Simulation summary

Co substituting for Ga (CoGa) in wurtzite GaN in P63mc (charge -1, spin 3/2, about C3v symmetry, nucleus: Co with 4 N at 2.02 to 2.03 Å, part of the defect and with the most spin) was studied in PBEsol on HSE06 geometries (remark: not checked against measurements), where its cobalt-59 electric quadrupole coupling constant eQV_zz/h equals -5.05 MHz.